{"compound": "Ru(0001) (clean surface)", "system": "reaction SiH2(NEt2)2 → C8H21N2Si* + H* (by C-H scission; SiH2(NEt2)2 = bis(diethylamino)silane), cell footprint 1.57 nm², gas pressure set to 10 Pa", "method": "transition-state theory on rev-vdW-DF2//r²SCAN+rVV10", "remark": "this method missed its lab check on sticking probabilities; a lower path may exist; other bonds change too; with estimated vibrations", "log10 of the site-normalised net rate (s⁻¹) at 150 °C, parallel reactions not considered": 4.3, "log10 of the site-normalised net rate (s⁻¹) at 250 °C, parallel reactions not considered": 4.2, "log10 of the site-normalised net rate (s⁻¹) at 350 °C, parallel reactions not considered": 4.2, "log10 of the site-normalised net rate (s⁻¹) at 450 °C, parallel reactions not considered": 4.2}
{"compound": "am-SiO2 with a surface concentration of 4.1 Si-CH3 moieties per nm²", "system": "surface Si atom (bonded to 2 O and C, and to Cl of the adsorbate; 1.9 Å below the adsorbate-free surface's top heavy atom) beside reacted BCl3 (split into CH3BCl2 (with CH3 from the slab, with no bond to the surface) and Cl (on Si)), areal coverage of 0.69 per square nanometer", "method": "r²SCAN ΔSCF on r²SCAN+rVV10 geometries", "remark": "its lab check passed, but had no case like this; one small patch, and a learned potential made the glass; other products may be lower", "Si 2p3/2 binding energy (referenced to the vacuum level of the adsorbate-free surface, calibrated to one measured line) [eV]": 107.52, "Si 2p3/2 BE shift from the substrate signal [eV]": -0.57, "Si 2p3/2 BE shift from the substrate line (initial-state part only) [eV]": -0.30, "final-state contribution to the Si 2p3/2 core-level shift relative to the substrate peak [eV]": -0.27}
{"compound": "amorphous InGaZnO4", "system": "O atom (bonded to 1 In, 1 Ga and 1 Zn; 3.65 Å from the defect) at an O vacancy holding one H (charge +1; as H on metal; the missing O was bonded to 2 Ga and 2 Zn; nearest metals Zn at 1.7 Å, Ga at 1.7 Å, Ga at 2.3 Å, Zn at 2.6 Å and Zn at 3.6 Å)", "method": "r²SCAN", "remark": "such values missed their lab check; a learned potential made the glass", "C_Q(¹⁷O) [MHz]": 4.90, "η (EFG)": 0.47}
{"compound": "Si(111), with one H on each top Si atom", "system": "C atom (in C2H5O2; bonded to H, 2 O and C) of reacted acetic acid (turned into C2H5O2 (with H from the slab, on Si)), coverage 0.87 per nm²", "method": "PBEsol ΔSCF on r²SCAN+rVV10 geometries", "remark": "other products may be lower", "C 1s binding energy (referenced to the vacuum level of the adsorbate-free surface, calibrated to one measured line) [eV]": 292.57}
{"compound": "monoclinic HfO2", "space_group": "No. 14", "system": "hydrogen-tin pair (H(i)–Sn(Hf)), charge +1, C1 symmetry, local vibrational mode: the 2nd highest of 2, a bend or wag of H across its bond to O", "method": "PBEsol at r²SCAN's lattice", "harmonic wavenumber ν̃ [1/cm]": 940}
{"compound": "second transition state in the aqueous cleavage of the Si-O bond of SiF3-OSO2OH (a cluster model of SiO2 in sulfuric acid) by HF2⁻", "system": "3 further explicit waters, etchant at 1 mol/L, associative path; at this point: Si-O forms", "method": "B3LYP-D4/C-PCM", "distance between the central Si and the leaving O [Å]": 1.724, "magnitude of the imaginary vibrational frequency [1/cm]": 54, "forming Si–O bond distance [Å]": 2.791, "forming bond–leaving group bond angle [°]": 74}
{"compound": "p(2×1)-O/Mo(110) (0.5 ML, threefold hollow)", "system": "C atom (in C8H8O2Ru; bonded to O and Ru, and to 3 Mo of the surface) of reacted tricarbonyl(1,3-cyclohexadiene)ruthenium (split into C8H8O2Ru (on Mo and O) and CO (on Mo)), areal coverage of 0.89 per square nanometer", "method": "r²SCAN ΔSCF on r²SCAN+rVV10 geometries", "remark": "its lab check passed, but had no case like this; other products may be lower", "C 1s BE (vs. E_F, one-point calibration to experiment) [eV]": 285.28}
{"compound": "amorphous Si3N4 with 4.3 NH2 and 4.3 NH per nm²", "system": "Mo(CO)6 adsorbed on a full inhibitor layer of CF3COOH (bound by CF3COOH + NH2* → C2O2F3* + NH3; 3.4 per nm²), less one molecule per cell,, 1.16 nm² cell", "method": "HSE06-D3(BJ)//r²SCAN+rVV10", "remark": "not checked against measurements; one patch of a glass that a learned potential made; the slab has a lower form", "ΔE_ads for the molecularly adsorbed state (negative = stable) [eV]": -0.66}
{"compound": "F/a-Al2O3 at 7.2 F atoms nm⁻²", "system": "O atom (bonded to C, and to Al of the surface) of intact adsorbed HCOOH, areal coverage of 0.90 per square nanometer", "method": "PBEsol ΔSCF on r²SCAN+rVV10 geometries", "remark": "not checked against measurements; one small patch, and a learned potential made the glass; the surface is metastable, as it has a lower form", "O 1s CLS vs. C-bonded O in gas-phase HCOOH [eV]": 1.50}
{"compound": "bare (010) surface of NiSi (space group Pnma, b < a and b < c)", "system": "surface Ni atom (bonded to 4 Si, and to Cl of the adsorbate; 0.2 Å above the adsorbate-free surface's top heavy atom) beside intact adsorbed TiCl4, areal coverage of 0.89 per square nanometer", "method": "PBEsol ΔSCF on r²SCAN+rVV10 geometries", "remark": "its lab check passed, but had no case like this; the thin slab distorts; the surface is metastable, as it has a lower form; may be in another magnetic state; its calibration, in a metal, may not carry over; at best metastable, as a reacted form is lower", "Ni 2p3/2 BE (vs. E_F, one-point calibration to experiment) [eV]": 852.97}
{"compound": "Al(N(CH3)2)2(CH3) adsorbed on Al-terminated Al3Ti(110)", "method": "detailed balance with unit sticking on r²SCAN+rVV10//rev-vdW-DF2", "remark": "the same calculation in rev-vdW-DF2 missed its lab check on binding energies", "log10 k_des (s⁻¹) at 200 °C": -8.5, "log10 k_des (s⁻¹) at 300 °C": -3.4, "log10 k_des (s⁻¹) at 400 °C": 0.1}
{"compound": "isolated neutral Ti–Nb diatomic system", "system": "lowest electronic state found, head-on collision, vs. center-of-mass energy", "method": "scalar-relativistic r²SCAN", "remark": "not checked against measurements", "distance of closest approach at 1000 eV [Å]": 0.576, "distance of closest approach at 3000 eV [Å]": 0.3963}